Simulation summary

We ran r2SCAN meta-GGA on Sc4Se4S (space group I4/m) and found that its spin polarisation of the current, negative for the minority spin is 0.0 %.

When KMo2ReTe3 (space group P21/m, #11) is calculated with r²SCAN+rVV10, the spin polarisation of the current, negative for the minority spin is 0.0 %, the root-mean-square Fermi velocity is 3.86 10⁵ m/s, the lowest plasma frequency of any direction is 0.38 eV, the resistivity times mean free path is 48.7 10⁻¹⁶ Ω m², the resistivity times mean free path, along the best axis is 17.3 10⁻¹⁶ Ω m² and the resistivity times mean free path, along the worst axis is 562.5 10⁻¹⁶ Ω m².

When 1T-TaS2 is calculated with r2SCAN meta-GGA, the spin polarisation of the current, negative for the minority spin is 0.0 %, the lowest plasma frequency of any direction is 2.37 eV, the highest plasma frequency of any direction is 5.75 eV, the resistivity times mean free path is 13.1 10⁻¹⁶ Ω m², the resistivity times mean free path, along the best axis is 9.7 10⁻¹⁶ Ω m² and the resistivity times mean free path, along the worst axis is 42.5 10⁻¹⁶ Ω m².

When Sr5Ag6Te2 (space group P-3m1, #164) is calculated with r²SCAN+rVV10, the spin polarisation of the current, negative for the minority spin is 0.0 %, the root-mean-square Fermi velocity is 7.81 10⁵ m/s, the lowest plasma frequency of any direction is 0.53 eV, the resistivity times mean free path is 28.4 10⁻¹⁶ Ω m², the resistivity times mean free path, along the best axis is 19.2 10⁻¹⁶ Ω m² and the resistivity times mean free path, along the worst axis is 709.0 10⁻¹⁶ Ω m².

When Lu8Te (space group P-62m) is calculated with r²SCAN+rVV10, the spin polarisation of the current, negative for the minority spin is 0.0 %, the root-mean-square Fermi velocity is 3.04 10⁵ m/s, the lowest plasma frequency of any direction is 1.71 eV, the resistivity times mean free path is 22.2 10⁻¹⁶ Ω m², the resistivity times mean free path, along the best axis is 10.7 10⁻¹⁶ Ω m² and the resistivity times mean free path, along the worst axis is 48.1 10⁻¹⁶ Ω m².

When LaCu4PO (space group Cmcm, #63) is calculated with r²SCAN+rVV10, the spin polarisation of the current, negative for the minority spin is 0.0 %, the root-mean-square Fermi velocity is 5.82 10⁵ m/s, the lowest plasma frequency of any direction is 0.30 eV, the resistivity times mean free path is 25.7 10⁻¹⁶ Ω m², the resistivity times mean free path, along the best axis is 15.2 10⁻¹⁶ Ω m² and the highest plasma frequency of any direction is 4.72 eV.

When Ti5Ru7Sb3 (space group R3m, #160) is calculated with r2SCAN meta-GGA, the spin polarisation of the current, negative for the minority spin is -18 %, the lowest plasma frequency of any direction is 0.80 eV, the highest plasma frequency of any direction is 1.56 eV, the resistivity times mean free path is 45.9 10⁻¹⁶ Ω m², the resistivity times mean free path, along the best axis is 37.4 10⁻¹⁶ Ω m² and the resistivity times mean free path, along the worst axis is 84.1 10⁻¹⁶ Ω m².

We ran r2SCAN meta-GGA on KBaPd4Bi4 (space group P4mm, #99) and found that its spin polarisation of the current, negative for the minority spin is 0.0 %, its lowest plasma frequency of any direction is 1.84 eV, its highest plasma frequency of any direction is 4.05 eV, its resistivity times mean free path is 22.3 10⁻¹⁶ Ω m², its resistivity times mean free path, along the best axis is 16.6 10⁻¹⁶ Ω m² and its resistivity times mean free path, along the worst axis is 71.4 10⁻¹⁶ Ω m².